With r2SCAN, we obtain for interstitial C in Mo3Si (Pm-3n) (most stable site, C next to 1 Si and 1 Mo) a vibrational energy ħω of C in the fixed host (lowest of three modes) of 32 meV, a vibrational energy ħω of C in the fixed host (middle of three modes) of 49 meV and a vibrational energy ħω of C in the fixed host (highest of three modes) of 127 meV.